Relaxed structures from a DFT study of these cases:
- C on O's site with added H near the interface of amorphous HfO2 on amorphous InGaZn4O7
- C on O's site near the interface of amorphous HfO2 on amorphous InGaZn4O7

They can include metastable forms and reference structures, such as a clean host or a free molecule. Learned potentials proposed many of the starting structures, and made any amorphous part.

A periodic cell (CGa11Hf40In11O156Zn44, charge -1, net moment 1 μB), relaxed in r2SCAN:
263
Lattice="11 0 0 0 11 0 0 0 26.5684" pbc="T T T"
O 4.37 8.616 0.075
O 10.937 7.097 0.541
O 2.937 6.459 0.629
In 1.454 2.51 0.837
O 6.754 8.964 0.877
O 9.702 9.471 0.892
Zn 0.127 10.78 1.026
Zn 7.296 7.098 1.085
O 6.15 5.526 1.306
Zn 5.847 1.814 1.422
Zn 2.83 8.364 1.35
O 1.286 4.479 1.463
O 1.834 9.952 1.469
In 7.972 10.518 1.538
O 5.152 10.991 1.46
Zn 4.378 5.945 1.932
O 10.834 1.565 1.984
Zn 3.307 0.06 2.101
Zn 10.175 7.902 2.177
O 7.752 1.457 2.257
O 2.596 1.84 2.476
Zn 5.514 9.198 2.452
O 5.312 3.259 2.574
O 8.868 4.114 2.626
Ga 9.271 2.349 2.726
Zn 6.882 4.331 2.689
O 8.414 7.217 2.747
O 4.25 7.806 2.757
Zn 1.458 5.173 3.224
O 7.067 9.957 3.535
O 3.428 5.458 3.647
O 0.094 6.5 3.638
Zn 0.951 1.816 3.72
In 3.697 3.175 3.797
O 10.26 9.148 3.93
O 4.025 10.489 3.912
In 9.015 5.66 4.101
Zn 8.172 8.595 4.313
Zn 5.8 0.229 4.37
O 9.933 1.86 4.449
O 1.671 3.52 4.407
Ga 3.718 7.16 4.449
O 7.063 4.801 4.607
O 2.206 8.321 4.648
Zn 10.171 10.926 4.71
Ga 0.406 7.918 4.783
O 4.98 1.976 5.044
O 1.311 0.339 5.113
Ga 2.749 10.06 5.111
Zn 6.31 3.287 5.5
O 8.195 7.176 5.607
O 5.053 7.4 5.661
O 9.977 4.926 5.855
Zn 0.949 4.503 5.951
Zn 6.469 6.084 6.042
Zn 9.523 3.011 6.063
O 9.1 10.559 6.252
O 6.136 10.811 6.324
O 2.182 5.83 6.546
O 10.987 7.861 6.561
O 7.773 2.423 6.71
Zn 5.432 8.981 6.73
Zn 4.629 1.07 6.818
Ga 1.23 1.28 6.801
O 3.501 9.765 6.783
O 5.38 4.495 6.864
Ga 7.726 0.529 6.987
O 0.318 2.87 6.976
In 9.348 6.578 7.294
Zn 10.334 9.615 7.417
O 2.904 1.583 7.452
Zn 3.731 5.222 7.515
Zn 1.355 6.953 7.832
O 7.601 5.552 7.964
C 0.831 10.884 8.105
O 6.405 8.429 8.341
O 5.432 1.932 8.377
In 6.65 3.629 8.402
Ga 2.454 9.837 8.357
O 10.814 5.615 8.669
O 9.462 8.396 8.729
O 7.893 0.297 8.796
Zn 0.717 3.79 8.759
O 2.664 4.117 8.988
O 4.222 6.641 8.955
O 1.678 8.293 9.118
Zn 3.554 2.317 9.245
In 6.521 6.442 9.531
Zn 4.674 8.455 9.475
O 3.875 10.153 9.536
Ga 0.653 0.928 9.727
O 10.66 2.509 9.845
In 7.74 9.322 9.784
Zn 6.181 0.929 9.89
Zn 8.857 1.494 10.138
O 5.52 4.662 10.176
O 7.556 2.989 10.286
In 10.94 8.894 10.349
Ga 10.234 5.878 10.403
In 3.508 5.373 10.511
O 10.317 10.908 10.53
O 2.151 1.513 10.637
O 8.379 6.065 10.775
O 4.709 1.753 10.906
O 6.103 8.023 10.873
O 0.392 7.034 11.228
O 7.207 10.883 11.211
O 9.005 8.792 11.45
In 3.473 10.998 11.444
Zn 5.759 3.235 11.523
Zn 8.403 4.221 11.577
O 10.415 4.534 11.692
O 1.659 9.791 11.822
Zn 10.817 2.648 11.891
Zn 2.106 7.917 11.99
O 2.392 4.478 12.053
O 3.749 6.885 12.088
Zn 9.152 10.655 12.165
O 9.114 1.692 12.276
Zn 2.587 2.552 12.393
Zn 8.268 7.318 12.436
Ga 5.178 7.992 12.558
O 4.755 9.796 12.596
Zn 0.344 5.69 13.036
Zn 6.397 10.834 12.962
O 5.141 4.031 13.198
O 0.886 1.802 13.281
O 3.682 1.076 13.369
O 6.538 7.069 13.43
O 8.156 4.164 13.53
Zn 0.985 10.811 13.453
Zn 3.422 5.113 13.6
O 6.526 1.678 13.727
O 1.381 7.31 13.687
Ga 8.27 2.324 13.814
O 9.552 6.694 13.822
O 10.14 10.05 13.79
Zn 6.463 5.128 14.008
Zn 10.685 8.221 14.283
O 7.153 9.634 14.324
O 2.933 3.254 14.487
Hf 4.788 2.324 14.648
Zn 4.027 10.383 14.581
O 10.938 4.409 14.658
O 4.485 8.358 14.716
O 2.056 10.032 14.954
Hf 1.098 2.849 15.106
O 9.252 1.549 15.158
Hf 2.528 7.86 15.323
Hf 9.255 5.343 15.361
O 3.102 5.922 15.353
Hf 8.763 10.378 15.364
Hf 6.516 7.924 15.507
O 7.254 5.963 15.632
O 4.77 0.744 15.975
O 5.162 3.858 15.99
O 0.61 7.869 16.075
O 8.494 8.373 16.095
O 8.22 3.813 16.217
O 0.747 1.341 16.299
O 7.566 0.458 16.602
O 10.316 10.023 16.554
O 1.904 3.59 16.889
Hf 3.476 4.842 17.045
O 5.287 6.558 16.988
O 5.882 9.117 17.022
Hf 1.327 10.427 16.976
O 2.871 8.835 17.132
Hf 8.785 2.103 17.194
O 9.784 6.056 17.154
Hf 6.607 4.714 17.372
Hf 10.14 8.064 17.441
Hf 5.833 0.103 17.662
O 10.243 3.524 18.055
Hf 4.429 7.963 18.154
O 2.112 0.687 18.291
O 7.244 2.838 18.285
O 10.092 1.008 18.352
Hf 0.956 2.304 18.39
O 2.966 6.286 18.367
O 4.876 4.279 18.477
O 0.404 9.381 18.598
O 7.648 5.835 18.746
O 8.774 8.66 18.912
O 4.673 9.911 18.931
O 7.396 0.236 19.069
O 5.071 1.514 19.2
Hf 9.546 5.12 19.177
O 2.245 3.773 19.347
O 0.259 6.844 19.316
Hf 9.278 10.618 19.591
O 5.583 7.436 19.798
Hf 4.14 3.233 20.053
Hf 1.799 5.654 20.108
Hf 7.625 7.672 20.25
Hf 7.153 1.99 20.308
O 8.614 3.63 20.351
Hf 1.027 8.758 20.38
O 0.572 1.979 20.462
Hf 4.308 10.971 20.544
O 2.363 10.281 20.63
O 10.893 4.683 20.738
O 2.68 7.565 20.693
O 8.912 1.12 20.872
O 8.935 6.395 20.929
O 10.819 10.32 21.032
O 5.854 3.424 21.096
O 3.306 1.67 21.177
O 3.571 5.037 21.201
O 8.293 9.502 21.285
O 6.101 0.528 21.442
Hf 9.993 2.733 21.524
Hf 4.653 7.335 21.644
Hf 1.536 0.748 21.798
O 4.696 9.415 21.844
O 6.683 7.939 22.125
O 10.915 7.946 22.051
O 1.367 5.894 22.319
Hf 10.167 5.883 22.466
O 7.799 2.524 22.662
O 5.708 5.868 22.661
Hf 6.58 10.002 22.656
O 10.8 1.143 22.928
O 1.693 3.207 22.909
Hf 9.879 9.845 22.855
Hf 6.494 4.047 22.967
O 1.502 9.703 23.02
Hf 2.911 4.635 23.123
O 10.268 3.917 23.186
O 8.246 5.463 23.434
O 3.556 7.31 23.36
Hf 1.52 7.68 23.436
O 8.255 10.861 23.534
O 4.583 3.456 23.618
O 2.331 0.964 23.764
O 8.826 8.23 23.763
Hf 7.082 7.062 24.073
O 5.685 0.595 24.236
Hf 0.493 2.455 24.468
O 10.94 6.707 24.473
O 6.052 8.885 24.463
Hf 7.73 1.486 24.613
Hf 4.021 1.859 24.839
O 2.438 5.66 24.829
O 10.701 9.699 24.782
Zn 9.099 4.123 24.884
O 7.143 3.557 24.968
Hf 1.787 10.415 24.989
O 9.51 2.083 25.096
O 5.58 6.106 25.255
O 2.094 8.391 25.272
Hf 3.891 7.144 25.44
O 2.351 2.914 25.555
Hf 9.825 8.076 25.638
O 10.945 4.101 25.726
O 3.619 0.01 25.752
O 8.16 6.987 25.898
O 0.79 0.881 26.038
Hf 5.541 10.185 26.012
O 7.279 0.361 26.272
Zn 5.881 4.383 26.254
O 5.047 2.603 26.374
Hf 1.068 5.626 26.38

A periodic cell (CGa11Hf40In11O156Zn44, charge -1, net moment 1 μB), relaxed in r2SCAN:
263
Lattice="11 0 0 0 11 0 0 0 26.5684" pbc="T T T"
O 4.392 8.607 0.114
O 2.961 6.458 0.645
O 10.952 7.119 0.566
In 1.458 2.534 0.834
O 6.763 8.957 0.918
O 9.72 9.492 0.907
Zn 7.354 7.108 1.135
Zn 0.138 10.802 1.072
O 6.19 5.542 1.313
O 1.887 9.978 1.345
Zn 5.909 1.79 1.43
Zn 2.87 8.361 1.438
O 1.282 4.493 1.461
O 5.182 10.982 1.488
In 7.979 10.491 1.619
O 10.857 1.585 2.019
Zn 4.439 6.005 1.967
Zn 3.333 0.065 2.108
Zn 10.178 7.941 2.222
O 7.795 1.434 2.321
O 2.652 1.867 2.424
Zn 5.516 9.142 2.534
O 5.399 3.248 2.558
O 8.907 4.098 2.711
Zn 6.939 4.35 2.694
Ga 9.299 2.327 2.826
O 8.439 7.256 2.783
O 4.218 7.785 2.856
Zn 1.47 5.184 3.208
O 3.462 5.412 3.599
O 7.028 9.942 3.568
Zn 1.001 1.844 3.685
In 3.738 3.213 3.721
O 0.122 6.515 3.651
O 4.049 10.514 3.934
O 10.299 9.197 3.98
In 9.035 5.722 4.126
Zn 5.806 0.248 4.376
O 1.72 3.541 4.396
O 9.984 1.844 4.544
O 7.074 4.885 4.614
Ga 3.61 7.031 4.61
O 2.198 8.354 4.575
Zn 8.231 8.78 4.568
Ga 0.415 7.943 4.797
O 1.433 0.372 4.972
O 5.037 2.065 5.013
Zn 10.273 10.926 4.984
Ga 2.782 10.04 5.124
Zn 6.388 3.357 5.48
O 8.271 7.184 5.684
O 5.054 7.396 5.691
O 10.047 4.944 5.847
Zn 1.068 4.702 5.898
O 8.711 10.276 6.006
Zn 9.614 3.039 6.114
Zn 6.519 6.152 6.077
O 2.416 6.101 6.238
O 5.963 10.857 6.384
Ga 1.207 1.347 6.62
O 0.089 7.843 6.601
O 7.784 2.399 6.723
Zn 5.344 8.993 6.742
Zn 4.683 1.336 6.767
Ga 7.664 0.476 6.923
O 0.539 3.051 6.905
O 5.362 4.505 6.874
O 3.291 9.52 6.865
In 9.466 6.51 7.328
O 2.888 1.182 7.418
Zn 10.114 9.483 7.352
Zn 3.715 5.288 7.48
Zn 1.998 7.67 7.545
C 0.006 0.187 7.553
O 7.635 5.503 7.988
O 6.335 8.339 8.34
In 6.602 3.647 8.418
O 5.25 2.036 8.511
Ga 2.656 10.494 8.456
O 7.695 0.254 8.741
Zn 0.65 3.861 8.724
O 10.69 5.545 8.752
O 3.51 6.889 8.832
O 9.361 8.323 8.77
O 2.619 4.158 8.894
O 1.543 9.059 8.893
Zn 3.298 2.349 9.201
Ga 0.179 0.907 9.335
Zn 4.619 8.373 9.434
Zn 5.756 0.553 9.617
In 6.74 6.467 9.601
O 4.205 10.271 9.581
O 2.015 0.782 9.842
O 10.662 2.59 9.818
In 7.693 9.342 9.805
O 5.362 4.898 10.04
In 10.936 8.977 10.27
Zn 8.305 1.34 10.427
O 7.38 3.103 10.413
In 3.308 5.51 10.445
Ga 10.276 5.924 10.475
O 10.114 10.912 10.464
O 6.04 8.003 10.849
O 8.42 6.109 10.893
O 4.067 2.112 11.037
O 6.906 -0.001 11.098
O 0.504 7.148 11.08
Zn 5.581 3.349 11.356
O 8.914 8.872 11.508
In 3.312 10.995 11.507
Zn 8.429 4.248 11.638
O 10.425 4.55 11.73
Zn 10.775 2.6 11.752
O 1.587 9.805 11.95
O 2.289 4.605 12.078
O 3.702 6.902 12.09
Zn 2.044 7.957 12.157
O 9.076 1.611 12.321
Zn 9.407 10.623 12.273
Zn 2.736 2.674 12.391
Zn 8.294 7.381 12.541
Ga 5.16 7.959 12.56
O 4.705 9.75 12.581
Zn 6.376 10.789 12.941
O 1.016 1.833 12.986
Zn 0.572 5.442 13.065
O 5.141 4.014 13.164
O 6.534 7.036 13.418
O 3.712 0.95 13.456
O 8.177 4.114 13.571
Zn 3.483 5.127 13.612
Zn 1.047 10.867 13.681
O 6.538 1.619 13.799
O 1.386 7.118 13.777
Ga 8.268 2.281 13.88
O 9.535 6.671 13.886
O 10.206 9.974 13.9
Zn 6.476 5.094 13.969
Zn 10.741 8.121 14.323
O 7.153 9.597 14.294
O 2.945 3.218 14.395
O 10.933 4.279 14.644
Zn 4.071 10.271 14.587
Hf 4.797 2.241 14.677
O 4.511 8.219 14.728
O 2.18 9.736 14.892
Hf 1.13 2.696 14.986
O 9.315 1.535 15.201
Hf 9.272 5.26 15.335
O 3.109 5.764 15.438
Hf 2.575 7.722 15.415
Hf 8.737 10.327 15.383
Hf 6.501 7.85 15.526
O 0.974 0.863 15.614
O 7.253 5.897 15.61
O 4.755 0.695 16.024
O 5.098 3.771 16.042
O 8.461 8.349 16.12
O 8.192 3.762 16.239
O 0.639 7.951 16.155
O 7.525 0.469 16.548
O 10.237 10.003 16.643
O 1.84 3.311 16.816
Hf 1.303 10.275 16.866
O 5.372 6.567 17.02
O 5.868 9.103 17.016
Hf 3.388 4.636 17.119
O 9.809 6.024 17.118
Hf 8.729 2.067 17.233
O 2.894 8.765 17.194
Hf 6.598 4.715 17.377
Hf 10.095 8.027 17.469
Hf 5.835 0.072 17.667
O 1.945 0.684 18.094
O 10.252 3.513 18.065
Hf 4.463 7.921 18.194
O 10.153 1.029 18.305
O 7.237 2.86 18.338
O 2.97 6.22 18.327
Hf 0.908 2.295 18.518
O 4.883 4.265 18.505
O 7.683 5.809 18.743
O 0.336 9.374 18.653
O 8.747 8.656 18.922
O 7.491 0.283 19.011
O 4.718 9.876 18.974
O 5.081 1.484 19.211
O 2.31 3.788 19.231
Hf 9.569 5.107 19.184
O 0.268 6.816 19.31
Hf 9.354 10.597 19.576
O 5.628 7.412 19.835
Hf 4.184 3.22 20.091
Hf 1.834 5.659 20.092
Hf 7.206 1.982 20.323
Hf 7.656 7.676 20.299
O 8.65 3.63 20.379
Hf 1.066 8.765 20.386
O 0.628 1.98 20.52
O 2.743 7.556 20.629
O 2.392 10.298 20.597
Hf 4.352 10.96 20.569
O 10.944 4.659 20.739
O 8.982 1.115 20.848
O 8.976 6.39 20.942
O 5.893 3.408 21.11
O 10.872 10.332 21.062
O 3.333 1.658 21.199
O 3.566 4.984 21.203
O 8.347 9.507 21.29
O 6.161 0.509 21.433
Hf 10.012 2.735 21.57
Hf 4.689 7.36 21.676
Hf 1.578 0.713 21.864
O 4.716 9.429 21.893
O 10.956 7.965 22.064
O 6.711 7.966 22.163
O 1.401 5.917 22.321
Hf 10.21 5.888 22.48
O 5.743 5.868 22.642
O 7.852 2.528 22.665
Hf 6.606 10.023 22.713
O 1.718 3.208 22.929
Hf 9.902 9.856 22.871
O 10.827 1.14 22.951
Hf 6.538 4.054 22.98
O 1.592 9.713 23.043
Hf 2.933 4.637 23.143
O 10.299 3.934 23.205
O 8.277 5.477 23.446
O 3.574 7.301 23.37
Hf 1.542 7.692 23.469
O 4.618 3.461 23.623
O 8.291 10.88 23.556
O 2.347 0.969 23.81
O 8.846 8.254 23.787
Hf 7.114 7.069 24.106
O 5.737 0.586 24.233
Hf 0.534 2.45 24.492
O 10.955 6.715 24.488
O 6.076 8.883 24.5
Hf 7.756 1.49 24.663
O 2.452 5.669 24.84
O 10.755 9.69 24.782
Hf 4.064 1.867 24.857
Zn 9.141 4.13 24.903
O 7.184 3.566 24.975
O 9.543 2.091 25.109
Hf 1.835 10.412 25.061
O 5.601 6.097 25.251
O 2.125 8.38 25.298
Hf 3.913 7.144 25.471
O 2.403 2.917 25.566
O 10.992 4.102 25.736
Hf 9.847 8.097 25.67
O 3.676 0.015 25.761
O 8.184 6.999 25.92
O 0.808 0.896 26.058
Hf 5.576 10.171 26.069
O 7.315 0.364 26.317
Zn 5.917 4.39 26.278
O 5.117 2.592 26.37
Hf 1.09 5.656 26.397

A periodic cell (CGa11Hf40In11O156Zn44, charge +2, net moment 2 μB), relaxed in r2SCAN:
263
Lattice="11 0 0 0 11 0 0 0 26.5684" pbc="T T T"
O 4.398 8.606 0.129
O 2.964 6.462 0.639
O 10.978 7.091 0.554
In 1.509 2.474 0.844
O 6.812 8.95 0.864
O 9.748 9.467 0.887
Zn 0.201 10.747 1.036
Zn 7.351 7.08 1.066
O 6.191 5.529 1.304
Zn 5.92 1.764 1.392
Zn 2.832 8.348 1.363
O 1.337 4.442 1.479
In 8.015 10.5 1.532
O 5.17 10.95 1.538
O 1.836 9.906 1.66
Zn 4.424 5.975 1.903
O 10.894 1.535 2.015
Zn 3.343 -0.001 2.201
Zn 10.216 7.905 2.167
O 7.812 1.399 2.32
Zn 5.566 9.125 2.417
O 2.648 1.806 2.488
O 5.439 3.212 2.572
Ga 9.327 2.31 2.731
O 8.924 4.074 2.652
Zn 6.956 4.345 2.654
O 8.468 7.186 2.75
O 4.275 7.791 2.811
Zn 1.52 5.129 3.227
O 3.494 5.398 3.607
O 7.079 9.896 3.556
Zn 1.009 1.772 3.719
In 3.767 3.168 3.707
O 0.149 6.437 3.701
O 10.273 9.085 3.973
In 9.1 5.632 4.086
O 4.016 10.511 4.07
Zn 8.184 8.528 4.288
Zn 5.832 0.169 4.368
O 9.974 1.807 4.476
O 1.753 3.451 4.452
Ga 3.758 7.067 4.471
O 7.128 4.883 4.6
O 2.244 8.238 4.73
Zn 10.12 10.876 4.657
Ga 0.428 7.876 4.819
O 5.089 2.009 4.982
O 1.271 0.2 5.115
Ga 2.761 9.966 5.207
Zn 6.412 3.332 5.384
O 8.357 7.181 5.668
O 5.075 7.353 5.713
Zn 0.986 4.513 5.904
O 10.033 4.82 5.857
Zn 9.529 2.929 6.064
Zn 6.559 6.117 6.075
O 8.968 10.558 6.191
O 2.293 5.866 6.345
O 6.028 10.813 6.401
Ga 1.173 1.157 6.705
Zn 4.761 1.355 6.739
O 7.736 2.421 6.747
O 0.136 7.848 6.657
O 5.37 4.424 6.807
Zn 5.404 8.953 6.75
Ga 7.646 0.529 7.025
O 0.362 2.747 6.978
O 3.301 9.438 6.972
O 2.916 1.158 7.342
Zn 3.647 4.95 7.288
In 9.487 6.41 7.298
Zn 9.853 9.326 7.294
Zn 2.081 7.52 7.406
O 7.597 5.542 7.928
C 0.42 10.665 7.988
In 6.604 3.666 8.389
O 6.312 8.34 8.381
Ga 2.973 10.618 8.441
O 5.258 2.02 8.495
O 1.168 9.736 8.554
Zn 0.65 3.808 8.687
O 10.651 5.45 8.723
O 7.753 0.298 8.825
O 2.608 4.133 8.83
O 9.333 8.349 8.855
O 3.208 7.178 8.993
Zn 3.412 2.446 9.281
Zn 4.623 8.359 9.532
In 6.767 6.494 9.602
Ga 0.352 0.956 9.671
O 4.282 10.289 9.678
Zn 5.701 0.782 9.916
O 2.179 0.869 9.857
O 10.691 2.601 9.87
O 5.309 4.963 9.936
In 7.58 9.402 9.877
Zn 8.319 1.431 10.435
O 7.377 3.191 10.382
In 3.245 5.581 10.378
Ga 10.286 5.9 10.439
In 10.745 8.959 10.493
O 10.127 10.944 10.519
O 8.444 6.147 10.873
O 0.557 7.141 10.918
O 6.053 8.01 10.896
O 4.258 2.075 11.035
O 6.95 0.061 11.197
Zn 5.605 3.51 11.368
O 8.853 8.925 11.567
In 3.301 10.967 11.601
Zn 8.406 4.307 11.677
O 10.42 4.596 11.745
O 1.549 9.748 11.764
Zn 10.768 2.696 11.868
O 2.33 4.554 11.964
O 3.723 6.89 12.097
Zn 2.07 7.936 12.102
O 9.062 1.701 12.331
Zn 9.256 10.72 12.336
Zn 2.813 2.673 12.389
Zn 8.279 7.383 12.584
O 4.722 9.765 12.592
Ga 5.149 7.965 12.651
O 1.058 1.809 12.942
Zn 6.347 10.834 13.037
Zn 0.436 5.525 13.148
O 5.129 4.061 13.154
O 3.707 0.971 13.449
O 6.55 7.031 13.447
Zn 3.443 5.17 13.54
O 8.152 4.154 13.579
O 1.373 7.149 13.712
Zn 0.983 10.919 13.736
O 6.535 1.666 13.837
Ga 8.261 2.332 13.941
O 9.587 6.661 13.862
O 10.191 10 13.864
Zn 6.441 5.1 14.045
O 7.185 9.607 14.298
O 2.948 3.248 14.366
Zn 10.736 8.16 14.361
O 10.897 4.257 14.63
Zn 4.058 10.29 14.643
Hf 4.795 2.281 14.7
O 4.529 8.237 14.692
O 2.151 9.732 14.812
Hf 1.15 2.723 14.993
O 9.331 1.531 15.204
Hf 9.259 5.272 15.37
O 3.096 5.781 15.387
Hf 2.568 7.732 15.385
Hf 8.757 10.328 15.416
O 1.008 0.886 15.606
O 7.269 5.916 15.645
Hf 6.522 7.867 15.556
O 4.739 0.708 16.014
O 5.11 3.811 16.017
O 0.654 7.869 16.135
O 8.491 8.342 16.12
O 8.184 3.748 16.209
O 7.53 0.473 16.548
O 10.307 9.97 16.607
O 1.837 3.354 16.797
Hf 1.345 10.306 16.888
O 5.349 6.59 17.001
O 5.877 9.124 17.017
Hf 3.381 4.696 17.104
O 9.8 6.016 17.139
O 2.921 8.821 17.124
Hf 8.727 2.076 17.248
Hf 6.597 4.729 17.396
Hf 10.153 8.013 17.5
Hf 5.833 0.096 17.672
O 1.961 0.734 18.088
O 10.23 3.513 18.072
Hf 4.453 7.944 18.186
O 10.162 1.014 18.283
O 7.239 2.897 18.339
O 2.951 6.274 18.298
Hf 0.9 2.331 18.516
O 4.868 4.294 18.481
O 0.414 9.364 18.631
O 7.668 5.84 18.745
O 8.776 8.68 18.916
O 7.486 0.319 19.002
O 4.706 9.905 18.96
O 5.087 1.511 19.202
O 2.294 3.831 19.213
Hf 9.553 5.125 19.195
O 0.234 6.813 19.277
Hf 9.338 10.623 19.578
O 5.616 7.434 19.818
Hf 4.171 3.25 20.075
Hf 1.812 5.685 20.086
Hf 7.191 2.006 20.329
Hf 7.65 7.696 20.277
O 8.632 3.653 20.398
Hf 1.08 8.809 20.405
O 0.609 2.015 20.51
O 2.732 7.577 20.616
O 2.386 10.344 20.569
Hf 4.347 10.992 20.558
O 10.927 4.68 20.749
O 8.969 1.137 20.851
O 8.962 6.413 20.935
O 10.857 10.357 21.046
O 5.877 3.433 21.103
O 3.321 1.697 21.167
O 3.554 5.007 21.187
O 8.327 9.527 21.281
O 6.151 0.529 21.433
Hf 9.996 2.753 21.576
Hf 4.679 7.374 21.662
Hf 1.571 0.754 21.835
O 4.701 9.444 21.874
O 6.701 7.976 22.148
O 10.939 7.975 22.059
O 1.391 5.933 22.31
Hf 10.193 5.898 22.47
O 7.83 2.527 22.669
O 5.723 5.885 22.65
Hf 6.583 10.029 22.697
Hf 9.877 9.864 22.847
O 1.702 3.225 22.937
O 10.83 1.146 22.957
Hf 6.522 4.069 22.969
O 1.608 9.709 22.975
Hf 2.925 4.654 23.128
O 10.283 3.939 23.221
O 8.256 5.476 23.426
O 3.557 7.302 23.355
Hf 1.525 7.697 23.459
O 4.604 3.475 23.628
O 8.268 10.871 23.566
O 2.393 0.979 23.757
O 8.833 8.252 23.778
Hf 7.103 7.068 24.081
O 5.704 0.586 24.236
Hf 0.508 2.473 24.495
O 10.956 6.703 24.479
O 6.033 8.879 24.493
Hf 7.748 1.507 24.636
O 10.774 9.661 24.735
Hf 4.055 1.874 24.844
O 2.456 5.675 24.845
Zn 9.114 4.149 24.91
O 7.166 3.57 24.969
Hf 1.834 10.427 24.953
O 9.528 2.084 25.122
O 5.6 6.109 25.259
O 2.144 8.419 25.284
Hf 3.917 7.16 25.441
O 2.371 2.913 25.567
Hf 9.859 8.07 25.631
O 3.641 0.015 25.779
O 10.957 4.101 25.755
O 8.207 6.958 25.892
O 0.829 0.852 26.05
Hf 5.545 10.181 26.035
O 7.249 0.412 26.323
Zn 5.892 4.385 26.25
O 5.076 2.601 26.388
Hf 1.102 5.607 26.401
